Computed values

lanthanum copper gold germanide (La4CuAu2Ge) (No. 25) by DFT (PBEsol) => mean Cu–neighbor distance (9 nearest neighbors) 3.051 Å